Simulation summary

At the DFT (r2SCAN) level, the (011) surface of Y3Pd3InAl2 (Amm2) (ending in YAl over Pd) shows a workfunction of 3.43 eV.
According to DFT (r2SCAN), CoMnLaGe₂(101) (I-4m2) (top layer La, then Co) has a workfunction of 2.04 eV.
At the DFT (r2SCAN) level, PdCa₂Ge₃(20-21) (P6/mmm) (top layer PdGe₃, then 4 Ca) shows a workfunction of 3.81 eV.
At the DFT (r2SCAN) level, the (10-10) surface of CrNb3S6 (P6322) (ending in Nb2S4 over CrNb2S4) shows a workfunction of 4.36 eV.